Task: estimate the rev-vdW-DF2 result for adsorbed PtO(CH$_{2}$CHCH$_{2}$) on Pt(111).
Answer: shortest bond from adsorbate Pt to surface Pt 2.58 Å, shortest bond from adsorbate C to surface Pt 2.10 Å, shortest bond from adsorbate O to surface Pt 2.06 Å, longest Pt-C bond length within the adsorbate 2.15 Å, longest C-C bond length within the adsorbate 1.49 Å and Pt-O bond length within the adsorbate 2.17 Å